Calculated properties

When a N–Te defect pair (NP–TeP) in gallium phosphide (q = +1, point group Cs) is calculated with HSE06 at r2SCAN's lattice, the N–Ga separation averaged over 4 neighbours of the defect's nitrogen atom (64-site supercell, single-k-point sampling) is 2.051 angstrom.